Computed values

Crystal & Symmetry & System & Method & Remark & Result \\
\hline
CoNi5 intermetallic & P4/mmm & - & PBEsol+SOC & - & density of states within about 0.2 eV of the Fermi level 1.381 states/eV per atom; largest spin moment on one atom 1.671 μB; largest orbital moment on one atom, in size 0.075 μB \\
Pd2Si (palladium silicide) & P6_3/mmc & - & LDA & - & density of states within about 0.2 eV of the Fermi level 0.461 states/eV per atom \\
B19 MoRh & - & -1% biaxial strain in the (100) plane & SCAN & - & density of states within about 0.2 eV of the Fermi level 0.720 states/eV per atom; mean Fermi velocity 5.535 10⁵ m/s \\
MnFe6Ge & P-6m2 & +3.6% uniaxial strain along [11-20], other dimensions held & GGA-PBEsol & doubtful: the cells may differ in a second way, such as a distortion that only some of them made, so their differences needn't come from the stated change & density of states within about 0.2 eV of the Fermi level 0.997 states/eV per atom \\
Hf6Ga2B & P4/mmm & - & r²SCAN & - & density of states within about 0.2 eV of the Fermi level 0.629 states/eV per atom \\
CeLi2In intermetallic & P4/mmm & +4.5% shear strain between [001] and [100] & MS0 & - & density of states within about 0.2 eV of the Fermi level 1.151 states/eV per atom; mean Fermi velocity 2.570 10⁵ m/s; energy relative to the unstrained cell 4.231 meV/atom \\
Mn4CoAl5 & P4/mmm & +0.5% biaxial strain in the (001) plane & r²SCAN & - & density of states within about 0.2 eV of the Fermi level 0.462 states/eV per atom; spin polarisation near the Fermi level -35.27 %; largest spin moment on one atom 2.841 μB; energy relative to the unstrained cell 0.388 meV/atom; mean in-plane stress, positive in tension 1.063 GPa \\
LaRhSiP & P4/nmm & - & GGA-PBEsol & - & density of states within about 0.2 eV of the Fermi level 0.414 states/eV per atom; shear modulus (Hill average) 58.76 GPa; Young's modulus (Hill average) 149.6 GPa; elastic constant C11 195.2 GPa; elastic constant C12 98.38 GPa; elastic constant C13 55.84 GPa \\